DFT results

formula	space group	method	magnetization M [Bohr magnetons per atom]
Ba3V2O3S4	P63	r²SCAN	0.17
ScP2Se6	R3	r2SCAN+rVV10	0.11
orthorhombic Mg1 Ni2 O5	Cmcm	r2SCAN+U	0.00
cubic neptunium phosphide	Fm3̄m	r²SCAN	1.94
orthorhombic I1 O1 Ti1	Pmmn	r2SCAN+U+rVV10	0.33
monoclinic lanthanum bismuth manganese oxide (LaBi₃Mn₄O₁₂)	Pm	r²SCAN	0.80
hexagonal lanthanum manganese iron sulfide (La₃MnFeS₇)	P6₃	r²SCAN	0.00
rhombohedral LaFe intermetallic	R3̄m	r2SCAN+rVV10	0.00
hexagonal MnCu₄In intermetallic	P6₃mc	r²SCAN	0.71
monoclinic silver palladium bromide (AgPdBr₄)	C2/c	r2SCAN+rVV10	0.00
monoclinic barium scandium titanium oxide (Ba₅ScTi₄O₁₅)	Cm	r²SCAN	0.04
orthorhombic Cl2 Cu1 F2 Tl2	Cmce	r2SCAN+rVV10	0.00
trirutile cobalt(II) tantalate	-	r2SCAN+U	0.00
monoclinic C1 Cr1 Mo1 Si2 Y2	Cm	r²SCAN	0.00
PaHfSe4	C2/m	r2SCAN+rVV10	0.00
CuNbO3F	P-1	r²SCAN	0.00
TiMn2P12	C2/c	r²SCAN	0.03
Hf3Co8Cu	R3m	r²SCAN	0.82
tetragonal lanthanum nickel oxide (La₁₆Ni₈O₃₃)	I4̄	r²SCAN	0.00
triclinic C₂₈H₂₄CoN₄O₁₀	P1̄	r2SCAN+rVV10	0.00
monoclinic chromium phosphorus tetrasulfide	C2/m	r2SCAN+rVV10	0.00
monoclinic Ge1 Mn1 S4	C2/m	r2SCAN+rVV10	0.00
triclinic zinc indium fluoride (Zn₂InF₈)	P1̄	r2SCAN+rVV10	0.09
monoclinic bismuth copper fluoride (BiCuF₆)	C2/m	r2SCAN+rVV10	0.00